Computed values

HSE06 ΔSCF on r²SCAN+rVV10 geometries gives a surface O atom (bonded to H and Si, and to Zr of the adsorbate; 0.1 Å above the adsorbate-free surface's top heavy atom) beside intact adsorbed Zr(OEt)4 on α-cristobalite SiO2(101) with 4.9 single silanols per nm² (coverage 0.61 per nm²) (remark: its lab check passed, but had no case like this) an O 1s binding energy (referenced to the vacuum level of the adsorbate-free surface, calibrated to one measured line) of 538.70 eV and an O 1s binding energy shift relative to the substrate peak of 0.75 eV. r²SCAN on HSE06 geometries predicts that chromium incorporated on the aluminum sublattice in α-Al$_2$O$_3$ (R-3c, No. 167) (charge +2, spin 1/2, about C1 symmetry, nucleus: Cr with 6 O at 1.68 to 1.98 Å, part of the defect and with the most spin) (remark: transition-metal guests' couplings missed their lab check; the orbital term is left out, and may be large; in a test radical the isotropic part was over 25% off the all-electron value) has an anisotropic hyperfine constant b of ⁵³Cr (A∥ = a + 2b) of 23.7 MHz. PBEsol predicts that the band of the wag of NH2 bonded to Si (the lower in wavenumber of 2 such; one mode per cell) at the reacting site after the step N-H* + MoO2Cl2 → N-MoO2Cl* + HCl on Si(100)-(2×1), with one NH2 and one H on each dimer, and every NH2 on the same side of the row (1.2 nm² cell) (remark: not checked against measurements; the product may have lower forms; rough, from few k-points) has an in-plane infrared intensity I$_x$ + I$_y$ per cell of 26 km/mol. r²SCAN on HSE06 geometries predicts that iridium incorporated on the indium sublattice in c-In$_2$O$_3$ (charge +3, spin 3/2, on the In site with 6 O at a mean 2.18 Å, about S6 symmetry) has a summed spin population Σρ(In) of 0.05 electrons, a summed spin population Σρ(Ir) of 1.49 electrons and a summed spin population Σρ(O) of 1.46 electrons. PBEsol gives polar o-ZrO$_2$ with 6.25% of the cations replaced by Nd and 1.56% of the O sites left vacant as compensation ((001) film at -2% biaxial strain, one quasi-random Zr30Nd2O63 cell, uniform polarization reversal with the polar and spacer layers swapping roles) (remark: the same calculation in r2SCAN+rVV10 missed its lab check; real films switch at far lower fields) a theoretical intrinsic coercivity from the steepest slope of the polarization-reversal path, forward of 8.0 MV/cm and an intrinsic coercive field from the maximum slope of the switching path, backward of 4.3 MV/cm. r²SCAN+rVV10//rev-vdW-DF2 gives the bond-breaking step that turns adsorbed CCHCC into adsorbed CCCC plus hydrogen adatom on Al/Ru-terminated RuAl(110) (remark: not checked against measurements; the slab's lower magnetic state isn't used) a reaction energy for separately adsorbed reactants and products of 0.07 eV. HSE06 predicts that beryllium incorporated on the gallium sublattice complexed with manganese incorporated on the gallium sublattice in wurtzite GaN (in its lowest form at each charge) (remark: it may have changed its form; not checked against measurements) has a CTL (+1/0) referenced to the valence band edge, -2% in-plane biaxial strain on (001) of 0.924 eV. r²SCAN on HSE06 geometries gives aluminum incorporated on the hafnium sublattice complexed with sulfur incorporated on the oxygen sublattice in monoclinic HfO$_2$ (P2$_1$/c, No. 14) (charge 0, spin 1/2, on the O site with 3 Hf at a mean 2.08 Å, about C1 symmetry, nucleus: Hf with 6 O at 2.04 to 2.24 Å and 1 S at 2.71 Å, 2.71 Å from the atom with the most spin) (remark: this charge is never the stable one) an integrated spin magnetization in the atom's Voronoi volume of 0.058 electrons.